Within r²SCAN, CaCo2In9 (P6/mmm) is found to have a formation energy per atom of -0.10 eV atom⁻¹.